With r2SCAN, we obtain for NiAl<sub>2</sub>Si (space group P-3m1) an interband imaginary permittivity ε″ at 0.5 eV of 29, an interband imaginary permittivity ε″ at 0.75 eV of 15, an interband imaginary permittivity ε″ at 1 eV of 15, an interband imaginary permittivity ε″ at 1.25 eV of 19, an interband imaginary permittivity ε″ at 1.5 eV of 22 and an interband imaginary permittivity ε″ at 2 eV of 16.
With r²SCAN+rVV10, we obtain for Ba<sub>3</sub>Pd<sub>4</sub>Bi<sub>4</sub> (space group Pmmm) an interband imaginary permittivity ε″ at 3 eV of 9.7 and an interband imaginary permittivity ε″ at 5 eV of 6.4.